Computed values

crystal & system & method & remark & result \\
\hline
amorphous Si3N4 surface with 4.3 NH2 nm⁻² and 4.3 NH nm⁻² & reaction N-H* + PH2(tBu) → N-PH(tBu)* + H2 (PH2(tBu) = (tert-butyl)phosphine), 1.16 nm² supercell & ωB97M-V//r²SCAN+rVV10 with a CCSD(T) cluster correction & r2SCAN+rVV10 missed its lab check on barriers; its edge-sharing tetrahedra may be unusually reactive; one patch of a glass that a learned potential made; the slab has a lower form & transition-state energy (relative to the separated reactants) 1.95 eV \\
clean W(110) & reaction Ru(tmm)(CO)3 → C7H5O3Ru* + H* (by C-H scission; Ru(tmm)(CO)3 = tricarbonyl(trimethylenemethane)ruthenium) at a full inhibitor layer of 3-hexyne (bound by hexyne → C6H9* + ½ H2; 3.4 per nm²), 1.48 nm² supercell & optB88-vdW//r²SCAN+rVV10 & not checked against measurements; the top may be a constrained point on the way into the layer & transition-state energy (relative to the separated reactants) 2.80 eV; activation barrier (from the adsorbed state) 3.40 eV; shift of the transition-state energy by the inhibitor (inhibited less uninhibited surface, each at its best site) 7.38 eV \\